Within r²SCAN, an O atom (neighbours Ga at 1.85 Å (which has 4 O), Ga at 1.88 Å (5 O), In at 2.18 Å (5 O); 2.32 Å from the defect) at interstitial H (charge 0; as H on metal; nearest metals In at 2.2 Å, Ga at 2.7 Å, Ga at 2.9 Å, Zn at 3.0 Å and Zn at 3.0 Å) in amorphous indium gallium zinc oxide with an atomic ratio of In:Ga:Zn = 1:3:2 (remark: a learned potential made the glass; this form is never the stable one in HSE06) is found to have a net s spin on the atom (in its PAW sphere) of 0.004 electrons and a net p spin on the atom (in its PAW sphere) of 0.069 electrons.
Within r²SCAN+rVV10, a gain peak (mostly the symmetric C-H stretch of CH3 bonded to O; the lower in wavenumber of 2 such) in the infrared difference spectrum (after less before, reacting groups only, field normal to the surface, 20 cm-1 line width) of the step O-H* + Hf(OMe)4 → O-Hf(OMe)3* + MeOH on hydroxylated monoclinic HfO2(-111), with 2.3 terminal OH and 2.3 bridging OH per nm² (1.3 nm² cell) (remark: not checked against measurements; the product may have lower forms) is found to have an infrared intensity gained (per cell, as that of one line of the same height) of 95 km/mol.
a near-interface O vacancy with 2 N substituted for 2 O beside it, for amorphous Al$_{2}$O$_{3}$ on amorphous InGaZnO$_{4}$ (0.7 Å into the a-InGaZnO$_{4}$ from interface 2) was studied in HISS (remark: one site in one model; one charge is only metastable; the glass itself may hold the carrier; the defect moves or rebonds away from this site; includes a wider rearrangement of the stack; the same calculation in HSE06 missed its lab check), where its transition level above valence band of amorphous InGaZnO4 (0/-2) equals 3.78 eV.
the addition reaction MoO$_{2}$Br$_{2}$ + H$_{2}$ → Mo(OH)$_{2}$Br$_{2}$ in the gas phase was studied in PBE0-D3(BJ)//ωB97X-D3(BJ) (remark: not checked against measurements), where its reaction enthalpy at 298 K equals -1.5 kJ/mol.
the gas-phase dissociative electron attachment e⁻ + GaCl3(CO) → GaCl2(CO)⁻ (as loosely held pieces) + Cl was studied in PBE0-D3(BJ)//ωB97X-D3(BJ) (remark: not checked against measurements), where its thermochemical threshold energy at 0 K equals 1.30 eV.
a single Cu adatom at an A step (with a square microfacet) of Ru(0001) was studied in transition-state theory on r²SCAN+rVV10 with PBEsol's prefactor (remark: this method missed its lab check on barriers; the slab's magnetism may be an artefact), where its rate per path of hopping on the terrace (25 °C) equals 1.6e+10 s⁻¹ and its rate per path of hopping on the terrace (100 °C) equals 4.2e+10 s⁻¹.
Within LDA, wurtzite AlN with Sr on 25% of the cation sites and Hf on 25% of the cation sites (stress-free, one quasi-random Al24Sr12Hf12N48 cell) (remark: the same calculation in r2SCAN+rVV10 missed its lab check) is found to have an optical permittivity perpendicular to c of 6.00 and an optical permittivity along c of 6.12.
An ordered monolayer of the thiol C12H10S (R-SH → RS* + ½ H2, R = biphenyl-4-yl) on bare W(110) (4.04 molecules per nm², 2 per cell) was studied in rev-vdW-DF2 (remark: not checked against measurements), where its reaction energy per molecule (from the uncoated surface and the gas, negative if favourable) equals -3.07 eV, its reaction energy per area (from the uncoated surface and the gas, negative if favourable) equals -12.4 eV/nm² and its work function of the uncoated surface equals 5.07 eV.
CH$_{3}$F on clean C54-TiSi$_{2}$(001) (adsorbed without dissociation, 0.64/nm²) was studied in rev-vdW-DF2 (remark: the thin slab distorts; the surface is metastable, as it has a lower form), where its shortest bond from adsorbate F to surface Ti equals 2.21 Å.
Within r²SCAN+rVV10//rev-vdW-DF2, the SiF(ads) layer on NiSi(010) (Ni/Si-term., b < a < c) (1.16 nm² of surface per periodic cell) (remark: not checked against measurements) is found to have a mean formation energy per adsorbate (0.9 per nm², against HF(g), SiH4(g) and H2(g)) of -2.20 eV, a mean formation energy per adsorbate (6.9 per nm², against HF(g), SiH4(g) and H2(g)) of -2.25 eV, a mean formation energy per adsorbate (8.7 per nm², against HF(g), SiH4(g) and H2(g)) of -1.98 eV, a mean formation energy per adsorbate (10.4 per nm², against HF(g), SiH4(g) and H2(g)) of -1.79 eV, a mean formation energy per adsorbate (12.1 per nm², against HF(g), SiH4(g) and H2(g)) of -1.60 eV and a mean formation energy per adsorbate (13.0 per nm², against HF(g), SiH4(g) and H2(g)) of -1.49 eV.
Within rev-vdW-DF2, an ordered monolayer of the silanetriol C4H12O3Si (O-H* + R-Si(OH)3 → O-Si(OH)2R* + H2O, R = butyl) on hydroxyl-covered (0001) plane of α-phase Al$_{2}$O$_{3}$ with 15.3 × 10¹⁴ bridging OH groups per cm² (3.41 molecules/nm², 2 per cell) (remark: this kind of calculation missed its lab check; such changes were mostly too negative; the silanes aren't cross-linked) is found to have a change in work function on coating (the step in the vacuum level, with no band bending) of 1.61 eV.
a single gas-phase pair of neutral Al and Y atoms (energy: CM frame, scattering: classical, potential: repulsive part, state: lowest found) was studied in scalar-relativistic ωB97M-V (remark: not checked against measurements), where its momentum-transfer cross section (at 100 eV) equals 3.90 Å², its momentum-transfer cross section (at 300 eV) equals 2.17 Å², its momentum-transfer cross section (at 1000 eV) equals 1.03 Å² and its momentum-transfer cross section (at 3000 eV) equals 0.481 Å².
a single gas-phase pair of neutral B and Zr atoms (lowest state found, positive when the dipole vector (− to +) points toward Zr) was studied in scalar-relativistic r²SCAN, where its dipole moment (0.9 Å apart) equals 4.11 D, its dipole moment (1 Å apart) equals 4.68 D, its dipole moment (1.1 Å apart) equals 1.40 D, its dipole moment (1.2 Å apart) equals 3.73 D, its dipole moment (1.3 Å apart) equals 4.90 D and its dipole moment (1.4 Å apart) equals 5.48 D.
H bound to the Rh vacancy in rhodium silicide RhSi (space group Pnma) was studied in PBEsol on rescaled r²SCAN geometries (remark: not checked against measurements), where its log10 of the vacancies per host atom needed to trap half of the H (100 °C) equals -4.9, its log10 of the vacancies per host atom needed to trap half of the H (400 °C) equals -2.8 and its log10 of the vacancies per host atom needed to trap half of the H (800 °C) equals -1.7.
The etch step *SnF + HCl(g) → *SnF-Cl + H (on 1 F) (HCl splitting its H-Cl bond) on fluorinated rutile SnO2(110), with 4.7 terminal F and 4.7 bridging F per nm² (1.29 nm² cell) was studied in r²SCAN+rVV10 (remark: not checked against measurements; sensitive to the slab's thickness), where its activation barrier (from the adsorbed state) equals 1.09 eV and its transition-state energy (relative to the separated reactants) equals 0.75 eV.
SiBr$_{4}$ on Si(100)-(2×1) with each dimer atom capped by a single Cl (adsorbed without dissociation, 0.85/nm²) was studied in r²SCAN+rVV10, where its deformation energy of the surface equals 0.00 eV, its deformation energy of the adsorbate equals 0.00 eV, its interaction energy of the deformed adsorbate and surface equals -0.34 eV, its nonlocal dispersion term of the adsorption energy equals -0.26 eV, its zero-point energy change on adsorption equals 0.01 eV and its highest harmonic wavenumber of the adsorbate equals 490 cm-1.